terbium-doped tetragonal Hf0.5Zr0.5O2 (space group P42/nmc) with Tb on 12.5% of its cation sites and compensating vacancies on 3.12% of its O sites (stress-free, one quasi-random Hf14Zr14Tb4O62 cell) was studied in r²SCAN+rVV10 (remark: the tetragonal cell is distorted, and is tetragonal only on average; nearer to cubic than to tetragonal), where its mean Born effective charge of Tb equals 4.04 e, its mean Born effective charge of Hf equals 5.24 e, its mean Born effective charge of Zr equals 5.35 e and its mean Born effective charge of O equals -2.65 e.